tin-doped tetragonal-phase Hf<sub>0.5</sub>Zr<sub>0.5</sub>O<sub>2</sub> (P42/nmc), doping level 6.25% of cation sites, epitaxial constraint: polar phase (001), biaxial strain -2%, orientation of lowest energy for this phase, 1 SQS, Hf<sub>15</sub>Zr<sub>15</sub>Sn<sub>2</sub>O<sub>64</sub>
functional: r²SCAN+rVV10
remark: the tetragonal cell is distorted, and is tetragonal only on average
Z*(Sn), mean: 4.40 e
Z*(Hf), mean: 5.24 e
Z*(Zr), mean: 5.37 e
Z*(O), mean: -2.63 e

Sn-substituted ZrO<sub>2</sub> (monoclinic, P21/c) with a Sn cation fraction of 37.5%, fully relaxed Zr<sub>20</sub>Sn<sub>12</sub>O<sub>64</sub> supercell, one special quasi-random structure
functional: r²SCAN+rVV10
remark: the monoclinic phase is strongly distorted
Z*(Sn), mean: 4.44 e
Z*(Zr), mean: 5.29 e
Z*(O), mean: -2.49 e